First-principles data

Compound & Case & Method & Remark & Oxygen-17 quadrupolar coupling C_Q [MHz] & Asymmetry parameter of the nuclear quadrupole interaction \\
\hline
InGaZnO4 in the amorphous state & O atom (bonded to 2 In, 1 Ga and 1 Zn; 2.78 Å from the defect) at interstitial H (charge -1; as a hydroxyl; nearest metals Zn at 2.4 Å, Zn at 2.5 Å, Ga at 2.5 Å, Ga at 2.5 Å and In at 2.8 Å) & DFT (r2SCAN) & such values missed their lab check; a learned potential made the glass; metals trap two of the electrons, and in HSE06 such forms are almost never as stable as charge +1; the sign means little, as η is near 1 & 1.79 & 0.93 \\